Computed values

gas-phase exchange reaction between SiH[N(CH$_{3}$)$_{2}$]3 and SiH$_{2}$Cl$_{2}$ to form SiCl[N(CH$_{3}$)$_{2}$]3 + SiH$_{3}$Cl / PBE0-D3(BJ)//ωB97X-D3(BJ) (remark: not checked against measurements; part of the path wasn't followed, so the barrier may be higher) / activation enthalpy ΔH‡ at 298 K for the singlet pathway from isolated reactants 111.0 kJ/mol
pristine Rh(111), band of the bend of CH bonded to two C and Rh (mixed with the C-C stretch of CH bonded to two C and Rh; the 3rd highest in wavenumber of 6 such; 2 modes per cell) at the reacting site before the step C5H5* + H* → CpH (earlier: CpH dissociates at a bond to H), slab model with a cell area of 1.0 nm² / r²SCAN+rVV10 (remark: such values missed their lab check in r2SCAN+rVV10) / lowest harmonic normal-mode frequency within the band 1044 1/cm / harmonic frequency ω of the band's highest-frequency mode 1056 1/cm
(0001)-oriented β-Si$_{3}$N$_{4}$ capped with F and NH at respective areal densities of 6.0 and 6.0 per nm², etch step (*N)2SiF2 + FNO(g) → (*N)SiF3 + *N(NO) (FNO breaking the Si-N back bond; once the site has reacted with 1 HF; the site also has a dative bond to *NH2), lateral cell size: 1.50 nm² / HSE06-D3(BJ)//r²SCAN+rVV10 (remark: one edge is a state of the slab's back) / computed band gap of the thin slab before the reaction step, including surface states 5.00 eV / highest occupied orbital energy of the initial slab on the absolute vacuum scale -7.13 eV / lowest unoccupied level of the slab relative to the vacuum level before reaction -2.13 eV / computed band gap of the thin slab with adsorbed products, including surface states 4.36 eV
free-standing 1T-HfS$_{2}$ monolayer with Sb at the Hf site / r²SCAN+rVV10 (remark: not checked against measurements) / formation energy when neutral (from solid Sb and hcp Hf) 5.23 eV
Au adatom on a freestanding TiS$_{3}$ monolayer / HSE06 / most positive thermodynamically stable charge 1 e / minimum stable defect charge q$_{min}$ 0.00 e
the gas-phase dissociative electron attachment e⁻ + SnMe3(SMe) → SnMe3 + SMe⁻ / CCSD(T)//ωB97X-D3(BJ) (remark: not checked against measurements) / thermodynamic energy threshold E$_{thr}$ at 0 K 1.33 eV
transition state for the oxidative addition reaction PtCl₂(CO)₂ + PH₃ → PtH(PH₂)Cl₂(CO)₂ in the gas phase, singlet path / ωB97X-D3(BJ) / P···H separation in the bond undergoing cleavage 1.63 Å / Mayer bond order (MBO) of the P–H bond being broken 0.62 / r(Pt–P) for the bond being formed 2.52 Å / Mayer bond order of the incipient Pt···P bond 0.43 / r(Pt–H) for the bond being formed 1.74 Å / Mayer bond order of the incipient Pt···H bond 0.34
amorphous Ga-Zn oxide (Ga:Zn = 5:1), O atom (bonded to 2 Ga and 1 Zn; 3.11 Å from the defect) at interstitial H (charge +1; as a hydroxyl; nearest metals Ga at 2.3 Å, Ga at 2.4 Å, Ga at 2.7 Å, Ga at 2.9 Å and Ga at 3.1 Å) / r²SCAN (remark: such values missed their lab check; a learned potential made the glass) / ¹⁷O quadrupole coupling constant (C_Q) 5.87 MHz / electric-field-gradient (EFG) asymmetry η 0.58
abstraction reaction SiH$_{2}$Cl$_{2}$ + Br → SiHCl$_{2}$ + HBr in the gas phase / transition-state theory with Eckart tunneling on r²SCAN-D4//ωB97X-D3(BJ) / log₁₀ of the second-order rate constant (cm³ molecule⁻¹ s⁻¹) in the infinite-pressure limit at 100 °C -9.9 / log₁₀ of the second-order rate constant (cm³ molecule⁻¹ s⁻¹) in the infinite-pressure limit at 200 °C -9.9 / log₁₀ of the second-order rate constant (cm³ molecule⁻¹ s⁻¹) in the infinite-pressure limit at 300 °C -10.0 / log₁₀ of the second-order rate constant (cm³ molecule⁻¹ s⁻¹) in the infinite-pressure limit at 400 °C -10.0
one Ta atom on free-standing monolayer 1H-MoTe2 with O in place of one Te of the upper face, where it lands from above / r²SCAN+rVV10 / electrons lost by Ta according to Bader charge analysis 1.34 e / μ_Ta (Hirshfeld) 0.13 μ_B / total magnetic moment 1 μ_B / closest Ta–O distance 2.18 Å / closest Ta–Mo distance 2.61 Å / closest Ta–Te distance 2.71 Å
CoSi$_{2}$ (cobalt silicide) (Fm-3m, cubic), Cr hopping between interstitial positions / r²SCAN / Bader charge on Cr at the saddle point 0.47 e / magnetic moment of Cr at the transition state 2.27 μ_B / relaxation volume at the saddle point 12.8 Å^3 / minimum Cr-Si distance at the transition state 2.27 Å / minimum Cr-Co distance at the transition state 2.84 Å
gas-phase reaction MoH2Cp2 + Si(OH)(CH3)(OSiH3)2 → MoH(OSi(CH3)(OSiH3)2)Cp2 + H2, second reactant: a molecular model of a silanol beside a methyl; surface modeled: a low-k organosilicate / ωB97X-D3(BJ) / length of the newly formed Mo–O bond in the first product 2.07 Å / first-product Mayer bond order for the newly created Mo–O bond 0.62 / q_Mo (Hirshfeld, product 1) 0.51 e / new H-H bond length (product 2) 0.76 Å / Mayer bond order (MBO) of the H–H bond formed in the second product 1.00